When CaAgAuSiS4 [C2] is calculated with r2SCAN (remark: doubtful: the cell and its end members may not have kept one structure), the enthalpy of mixing ΔH_mix from the I222 end members CaAu2SiS4 and CaAg2SiS4 is 8.205 meV per atom.